1. trigonal ordered Ta₀.₅Nb₀.₅Ni₂ (P3̄m1): PET-OMat-S (machine-learned potential) lowest optical phonon at the zone centre (negative if imaginary) 74.94 cm⁻¹
2. hexagonal La₂PdCuGe₂ (P6̄m2): PET-OMat-S (machine-learned potential) lowest optical phonon at the zone centre (negative if imaginary) -34.37 cm⁻¹
3. MgPb5Se6 (R32): MACE-MPA-0 (machine-learned potential) lowest optical phonon at the zone centre (negative if imaginary) 13.83 cm⁻¹
4. tetragonal ZrGeSi₄N₈ (I4̄): PBEsol lowest optical phonon at the zone centre (negative if imaginary) 22.33 cm⁻¹
5. rhombohedral Nb₂Co₃Cu (R3̄m): SevenNet-0 (machine-learned potential) lowest optical phonon at the zone centre (negative if imaginary) 33.48 cm⁻¹
6. hexagonal Zr₂Ir₂GaAl (P6̄m2): PET-OMAD-S (machine-learned potential) lowest optical phonon at the zone centre (negative if imaginary) -71.52 cm⁻¹
7. rhombohedral In₆MoO₁₂ (R3̄): r2SCAN+D3(BJ) lowest optical phonon at the zone centre (negative if imaginary) 71.42 cm⁻¹, mean electronic relative permittivity 5.179, long-wavelength refractive index (mean over directions) 2.276, birefringence (extraordinary less ordinary index) -0.082
8. rhombohedral Fr₃Rb₂AgSbP (R3m): PET-MAD-S 1.6 (machine-learned potential) lowest optical phonon at the zone centre (negative if imaginary) 16.45 cm⁻¹
9. Pt4HgCu5 (P4/mmm): PET-OMat-S (machine-learned potential) lowest optical phonon at the zone centre (negative if imaginary) 34.31 cm⁻¹
10. cubic LaPd₅ (F4̄3m): PBEsol lowest optical phonon at the zone centre (negative if imaginary) 53.44 cm⁻¹
11. LaRhH6 (R-3m): PBEsol lowest optical phonon at the zone centre (negative if imaginary) 84.28 cm⁻¹
12. WAu4 (I4/m): PET-OMat-S (machine-learned potential) lowest optical phonon at the zone centre (negative if imaginary) 62.54 cm⁻¹
13. Be3CdCu3S7 (R3m): PET-OMAD-S (machine-learned potential) lowest optical phonon at the zone centre (negative if imaginary) 33.63 cm⁻¹
14. monoclinic C₆H₂F₄O₂ (P2₁/c), +3% isotropic strain within the (010) plane: HSE06+D3(BJ) lowest optical phonon at the zone centre (negative if imaginary) 33.97 cm⁻¹
15. orthorhombic Ti₃Rh₆SnPb₂ (Immm): PBEsol lowest optical phonon at the zone centre (negative if imaginary) 75.02 cm⁻¹
16. K2AuCuTe2 (C2/m): PBEsol lowest optical phonon at the zone centre (negative if imaginary) 12.50 cm⁻¹
17. monoclinic La₂Si₂O₇ (C2/m): MACE-MPA-0 (machine-learned potential) lowest optical phonon at the zone centre (negative if imaginary) 51.46 cm⁻¹
18. C28H26N4S4 (P-1), at 1.5 GPa: r2SCAN+D3(BJ) lowest optical phonon at the zone centre (negative if imaginary) 41.65 cm⁻¹
19. trigonal Sr₂SI₂ (P3̄m1): rev-vdW-DF2 lowest optical phonon at the zone centre (negative if imaginary) 46.44 cm⁻¹, onset of strong absorption (10 per μm) 3.460 eV, reflectance at 589 nm 14.99 %, refractive index at 589 nm 2.264, extinction coefficient at 589 nm 0.000, refractive index at 193 nm 2.230
20. tetragonal FeIrNi₆ (P4/mmm): r²SCAN (remark: doubtful) lowest optical phonon at the zone centre (negative if imaginary) 127.4 cm⁻¹
21. orthorhombic Ta₃NbW₂Pt₂ (Pmm2): MACE-MPA-0 (machine-learned potential) lowest optical phonon at the zone centre (negative if imaginary) 62.03 cm⁻¹
22. Sr2PtNi3 (R-3m): PBEsol lowest optical phonon at the zone centre (negative if imaginary) 88.63 cm⁻¹
23. tetragonal Nb₂AuAl (I4/mmm): PBEsol lowest optical phonon at the zone centre (negative if imaginary) 117.8 cm⁻¹
24. Sn3Pb3Se5Te (P3m1): MACE-MPA-0 (machine-learned potential) lowest optical phonon at the zone centre (negative if imaginary) 26.03 cm⁻¹